rock-salt ThSe: calculated and measured properties

Band gap
- calculated, DFT-PBEsol: 0.00 eV
- calculated, hybrid DFT (HSE06): 0.00 eV
- calculated, r²SCAN+rVV10: 0.00 eV
- calculated, DFT-PBE: 0.00 eV
- calculated, DFT (r2SCAN): 0.00 eV
- expt.: 0 eV (a metal, no gap)

Superconducting temperature
- calculated, PBEsol + SOC: 0 K
- calculated, isotropic Eliashberg theory in PBEsol: 0 K
- calculated, anisotropic Eliashberg theory in PBEsol: 0 K
- expt.: 1.7 K
- expt.: 1.72 K